[r²SCAN] Rb3BiPu2O9 (P3m1): hole effective mass in the ab plane = 11 m_e, c-axis hole mass mh,c = 18 m_e
[r²SCAN] Ga27As25N2 (R3m): Ga 4s projected DOS at the Fermi level (states/eV per Ga atom) = 0.00, Ga 4p projected DOS at the Fermi level (states/eV per Ga atom) = 0.001, As 4s projected DOS at the Fermi level (states/eV per As atom) = 0.00, As 4p projected DOS at the Fermi level (states/eV per As atom) = 0.004, N 2p projected DOS at the Fermi level (states/eV per N atom) = 0.001